First-principles data

r2SCAN+D3(BJ) run on BaPbI in R-3m, +3% uniaxial strain along [11-20] finished: lowest optical phonon at the zone centre (negative if imaginary) = 35.63 cm⁻¹
HSE06 hybrid DFT run on Na3Ca3AsSb2 in P-62m finished: highest zone-centre vibration of the computed cell = 228.8 cm⁻¹
HISS+SOC run on BaSrPb₄Te₆ in C2/m, -3.6% uniaxial strain along [010], other dimensions held (remark: doubtful: the step to a band edge, which was taken from another method's bands, may not hold here) finished: calculated smallest direct gap = 1.084 eV
r2SCAN meta-GGA run on HgZnSSe in R3m finished: lowest optical phonon at the zone centre (negative if imaginary) = 18.85 cm⁻¹
DFT-LDA run on Mo₂GeSi₃ in Amm2 finished: density of states within about 0.2 eV of the Fermi level = 0.101 states/eV per atom
r2SCAN meta-GGA run on La₃MoO₆ in R3̄ (remark: not the ground state) finished: density = 6.205 g/cm³, mean distance to the nearest neighbour = 2.221 Å, lattice constant a = 10.15 Å, lattice constant c = 10.94 Å, mean distance from La to its 6 nearest neighbours = 2.437 Å
vdW-DF3-opt2 run on elemental gallium in R3̄m finished: density of states within about 0.4 eV of the Fermi level = 0.313 states/eV per atom
HSE12s run on V₂Co₃Al in P4/mmm finished: density of states within about 0.2 eV of the Fermi level = 0.307 states/eV per atom, spin polarisation near the Fermi level = 16.83 %, largest spin moment on one atom = 2.053 μB
DFT (PBEsol) run on RbAuSeS₂ in C2/c (remark: doubtful) finished: hole mass (harmonic mean over directions) = 0.705 m_e
r2SCAN-L run on HfZr₃In₂ in P3̄m1 finished: density of states within about 0.2 eV of the Fermi level = 1.074 states/eV per atom
r2SCAN meta-GGA run on CoPt₇ in Fm3̄m finished: largest spin moment on one atom = 2.363 μB
HSE06 hybrid DFT run on LiGeF₃ in R3m finished: calculated band gap = 5.92 eV
DFT (PBEsol) run on IrPt₄ in I4/m finished: volume = 14.8 Å³/atom
DFT (PBEsol) run on CsLi₂Br₃ in P4̄m2 finished: volume = 29.0 Å³/atom
r2SCAN meta-GGA run on CdPb₃SSeTe₂ in Cm finished: mean distance from the Pb site to its 4 nearest neighbours = 3.080 Å
r2SCAN meta-GGA run on Mg3Y6Cu2Ni in Cmmm, -1% biaxial strain in the (010) plane finished: lowest optical phonon at the zone centre (negative if imaginary) = 67.49 cm⁻¹